When Sr2AgAuBi2 (Cm) is calculated with HSE06 hybrid DFT (remark: doubtful: it includes the strain energy of another functional's geometry), the alloy formation enthalpy from the P63mc parent compounds SrAuBi and SrAgBi is 3.862 meV per atom.